According to PBE0@PBE, a two-dimensional (2D) nanosheet of Cl$_{6}$GeZn has a CBM depth below vacuum of 4.54 eV.
According to PBEsol+SOC, a two-dimensional (2D) nanosheet of CdH$_{2}$O$_{2}$ (+2% biaxial strain in its plane) has a CBM depth below vacuum of 2.19 eV.
At the revTPSS level, a two-dimensional (2D) nanosheet of GeSe$_{2}$ (+3.2% biaxial strain in its plane) shows a CBM depth below vacuum of 5.85 eV.
At the HSE06@PBE level, a two-dimensional (2D) nanosheet of GaInSSe (+1% biaxial strain in its plane) shows a CBM depth below vacuum of 4.41 eV.
According to PBE+SOC, a two-dimensional (2D) nanosheet of BiSSbTe$_{2}$ has a CBM depth below vacuum of 4.73 eV.
At the LDA level, a two-dimensional (2D) nanosheet of BiSb$_{3}$SeTe$_{5}$ (remark: doubtful) shows a CBM depth below vacuum of 4.48 eV.
According to PBEsol, a two-dimensional (2D) nanosheet of SSeZr (remark: doubtful) has a CBM depth below vacuum of 5.24 eV.
At the PBE level, a two-dimensional (2D) nanosheet of molybdenum sulfide (MoS$_{2}$) shows a CBM depth below vacuum of 4.25 eV.
According to LDA, a two-dimensional (2D) nanosheet of In$_{2}$SeTe (remark: doubtful) has a CBM depth below vacuum of 4.59 eV.
According to PBEsol, a sheet of In4TeSSe2 (remark: doubtful) has a CBM depth below vacuum of 4.50 eV.
According to HSE06@PBE, a two-dimensional (2D) nanosheet of tin platinum selenide (SnPtSe$_{4}$) (+1% biaxial strain in its plane) has a CBM depth below vacuum of 4.46 eV.
According to PBEsol, a two-dimensional (2D) nanosheet of Ge$_{5}$S$_{4}$Se$_{4}$Sn$_{3}$ (+3% biaxial strain in its plane) (remark: doubtful) has a CBM depth below vacuum of 4.00 eV.